First-principles data

r2SCAN predicts that AgBr$_{6}$K$_{2}$Rh [P$\bar{3}$m1] has an electronic permittivity by r2SCAN of 3.73.

r2SCAN predicts that orthorhombic molybdenum hexafluoride has an electronic permittivity by r2SCAN of 2.43.

r2SCAN predicts that Cu$_{4}$O$_{4}$STe [P2$_{1}$3] has an electronic permittivity by r2SCAN of 7.83.

r2SCAN gives InO$_{4}$Pa [I4$_{1}$/amd] an electronic permittivity by r2SCAN of 5.37.

r2SCAN gives Ca4OF6 [P42/nmc] an electronic permittivity by r2SCAN of 2.33.

r2SCAN gives Pb2ZrS4 [Pbam] an electronic permittivity by r2SCAN of 9.00.

r2SCAN gives Mg$_{4}$SSe$_{2}$Te [P$\bar{4}$m2] an electronic permittivity by r2SCAN of 4.38.

r2SCAN predicts that Zn3In2F8 [R-3m] has an electronic permittivity by r2SCAN of 2.86.

r2SCAN gives orthorhombic zinc germanium nitride [Pna2$_{1}$] an electronic permittivity by r2SCAN of 5.49.

r2SCAN predicts that GeO$_{6}$SrTe [P312] has an electronic permittivity by r2SCAN of 3.22.

r2SCAN gives Ba2Sc2O5 [Ima2] an electronic permittivity by r2SCAN of 3.98.

r2SCAN gives AgAlSe$_{4}$Zn$_{2}$ [I$\bar{4}$2m] an electronic permittivity by r2SCAN of 6.34.

r2SCAN gives GaSe$_{2}$ [P$\bar{1}$] an electronic permittivity by r2SCAN of 6.67.

r2SCAN gives dolomite-type BaTi(BO3)2 [R-3] an electronic permittivity by r2SCAN of 3.82.

r2SCAN predicts that BiInLi$_{4}$O$_{6}$ [C2] has an electronic permittivity by r2SCAN of 3.85.

r2SCAN predicts that Ga7AlO12 [P-1] has an electronic permittivity by r2SCAN of 3.66.

r2SCAN predicts that Cu$_{3}$Dy$_{3}$Sb$_{4}$ [I$\bar{4}$3d] has an electronic permittivity by r2SCAN of 22.89.

r2SCAN predicts that Ca$_{2}$Li$_{3}$O$_{6}$Sb [Fddd] has an electronic permittivity by r2SCAN of 3.21.

r2SCAN gives BaGe$_{6}$N$_{8}$ [Imm2] an electronic permittivity by r2SCAN of 5.12.

r2SCAN predicts that K3SbS4 [Cmc21] has an electronic permittivity by r2SCAN of 3.59.

r2SCAN predicts that Cu$_{2}$S$_{2}$Se$_{2}$SiZn [C2] has an electronic permittivity by r2SCAN of 7.48.

r2SCAN predicts that Nb$_{4}$O$_{15}$Sr$_{5}$ [P$\bar{3}$m1] has an electronic permittivity by r2SCAN of 4.50.

r2SCAN gives Ba$_{2}$S$_{4}$Sn [P2$_{1}$/c] an electronic permittivity by r2SCAN of 4.86.

r2SCAN predicts that ErScB$_2$O$_6$ [R$\bar{3}$] has an electronic permittivity by r2SCAN of 3.39.